Calculated properties

With DFT (PBEsol), we obtain for scheelite-type ScVO4 (remark: doubtful) an electron effective mass m* of 3.37 m0. With HSE06+D3, we obtain for a sheet of AsS2 [C2] (1 layer) an electron effective mass m* of 0.92 m0. With AM05, we obtain for BaCuBiSe3 [P21/m] an electron effective mass m* of 0.27 m0. Calculations on Li2UBr6 [P-31c] with HISS (remark: not the ground state; doubtful) yield an electron effective mass m* of 6.24 m0. With DFT (PBEsol), we obtain for YLuS3 [Cmcm] an electron effective mass m* of 0.58 m0. Calculations on Ca2V2O7 [C2/m] with r2SCAN+D3(BJ)-ATM (remark: doubtful) yield an electron effective mass m* of 2.07 m0. Calculations on ordered Cd0.2Zn0.8S [Imm2] with SOGGA yield an electron effective mass m* of 0.15 m0. With PBEsol+D3, we obtain for SrSiO3 [R-3m] an electron effective mass m* of 0.43 m0.